triclinic ZnInCl₃ (space group P1, No. 1) by r2SCAN => density ρ 3.36 g/cc, signed distance to the hull of all other phases (positive above) 6 meV/atom, cohesive energy of the solid 2.77 eV per atom
orthorhombic Y₂Co₂Zn (space group Immm, No. 71) by PBEsol => density ρ 6.85 g/cc, signed distance to the hull of all other phases (positive above) -15 meV/atom, DOS at E_F 0.61 per eV per atom
SrCaGa4O8 (space group Imm2) by r2SCAN => density ρ 4.69 g/cc, signed distance to the hull of all other phases (positive above) 13 meV/atom, cohesive energy of the solid 5.12 eV per atom
orthorhombic Mg₆Rh₅Cu (space group Immm, No. 71) by r2SCAN => density ρ 6.79 g/cc, signed distance to the hull of all other phases (positive above) -6 meV/atom, cohesive energy of the solid 3.89 eV per atom, DOS at E_F 0.39 per eV per atom
tetragonal Ba₃In₂O₅F₂ (space group I4/mmm, No. 139) by r2SCAN => density ρ 6.29 g/cc, signed distance to the hull of all other phases (positive above) 10 meV/atom, cohesive energy of the solid 5.03 eV per atom
cubic Sc₃TaOs₄ (space group Im-3m, No. 229) by r2SCAN => density ρ 13.81 g/cc, signed distance to the hull of all other phases (positive above) 26 meV/atom, cohesive energy of the solid 7.06 eV per atom, DOS at E_F 0.59 per eV per atom
cubic yttrium dialuminide (space group Fd-3m, No. 227) by r2SCAN => density ρ 3.92 g/cc, signed distance to the hull of all other phases (positive above) -93 meV/atom, cohesive energy of the solid 4.35 eV per atom, DOS at E_F 0.60 per eV per atom; vs measured: density 3.933 g/cm³ (X-ray density)
orthorhombic Mo₃Cr₂MnB₄ (space group Amm2, No. 38) by r2SCAN => density ρ 7.95 g/cc, signed distance to the hull of all other phases (positive above) 59 meV/atom, cohesive energy of the solid 5.57 eV per atom, DOS at E_F 0.44 per eV per atom
orthorhombic CaAu₂Si (space group Cmcm, No. 63) by r2SCAN => density ρ 9.19 g/cc, signed distance to the hull of all other phases (positive above) 39 meV/atom, DOS at E_F 0.41 per eV per atom
orthorhombic HfGeSe₃ (space group Pnma, No. 62) by r2SCAN+rVV10 => density ρ 6.24 g/cc, signed distance to the hull of all other phases (positive above) 14 meV/atom, cohesive energy of the solid 4.78 eV per atom
orthorhombic Ni₂Se (space group Cmcm, No. 63) by r2SCAN => density ρ 6.78 g/cc, signed distance to the hull of all other phases (positive above) 50 meV/atom, cohesive energy of the solid 4.12 eV per atom, DOS at E_F 0.68 per eV per atom
monoclinic KLa₂NbO₆ (space group C2/m, No. 12) by r2SCAN => density ρ 5.32 g/cc, signed distance to the hull of all other phases (positive above) -32 meV/atom, cohesive energy of the solid 6.51 eV per atom